DFT results

1. Si3CO8 (space group P1): DFT (PBEsol) formation energy per atom -2.35 eV per atom
2. hexagonal Br1 P1 Pd2 (space group P-6m2): MACE-MPA-0 (machine-learned potential) (remark: doubtful: it includes the strain energy of another functional's geometry) formation energy per atom 0.05 eV per atom
3. antifluorite copper(I) selenide: AM05 formation energy per atom 0.15 eV per atom [experiment: formation enthalpy = -55 kJ/mol, or -0.19 eV/atom (α cubic)]
4. tetragonal lanthanum bismuth aluminum oxide (LaBiAl2O6) (space group P4/nbm): DFT-LDA formation energy per atom -2.96 eV per atom
5. monoclinic Ge7 Sn1 (space group Cm): DFT (PBEsol) formation energy per atom 0.02 eV per atom
6. tetragonal yttrium silver copper chloride (Y2AgCuCl8) (space group P-4): SevenNet-l3i5 (machine-learned potential) formation energy per atom -1.65 eV per atom
7. LuTaO4 (space group P-4m2): DFT-LDA formation energy per atom -3.59 eV per atom
8. hexagonal gallium(III) selenide (space group P6122): PET-OMat-S (machine-learned potential) formation energy per atom -0.56 eV per atom [experiment: Ga2Se3 (phase not stated): formation enthalpy = -405.85 kJ/mol (298 K)]
9. TaSi3C3Sn (space group P3m1): PET-OMAD-S (machine-learned potential) formation energy per atom 0.35 eV per atom
10. tetragonal lead tin oxide (PbSnO2) (space group P4mm): r²SCAN+D3(BJ) formation energy per atom -1.44 eV per atom
11. orthorhombic platinum cobalt silicide (PtCo2Si6) (space group Immm): revPBE (remark: doubtful: it includes the strain energy of another functional's geometry) formation energy per atom -0.39 eV per atom
12. tetragonal intermetallic Fe2CoPd (space group P4/mmm): DFT (PBEsol) formation energy per atom 0.06 eV per atom
13. TaNbN2 (space group P-6m2): PET-OMAD-S (machine-learned potential) formation energy per atom -1.32 eV per atom
14. trigonal C1 Ge1 Hf1 Sn1 (space group P3m1): DFT (PBE) (remark: doubtful: it includes the strain energy of another functional's geometry) formation energy per atom 0.19 eV per atom
15. tetragonal Ge5 Si1 (space group I-4m2): r2SCAN meta-GGA formation energy per atom 0.01 eV per atom
16. monoclinic intermetallic Zr4Mn2In5 (space group P2/m): DFT (PBE) formation energy per atom -0.22 eV per atom